Simulation summary

* SrSc₄Si₅O₁₇ (P2₁/m), at a temperature of 600 K: DFT (r2SCAN) frequency below which heat is carried (50%) 63 cm-1, frequency below which heat is carried (90%) 326 cm-1
* Cs₃NbSe₄ (Pnma), at a temperature of 300 K: r2SCAN+rVV10 frequency below which heat is carried (50%) 22 cm-1, frequency below which heat is carried (90%) 68 cm-1
* Cs₂SnAs₂O₆ (P-3m1), at a temperature of 600 K: DFT (r2SCAN) frequency below which heat is carried (50%) 88 cm-1, frequency below which heat is carried (90%) 385 cm-1
* chalcopyrite MgSiP2 (I-42d), at 300 K: DFT (r2SCAN) frequency below which heat is carried (50%) 72 cm-1, frequency below which heat is carried (90%) 185 cm-1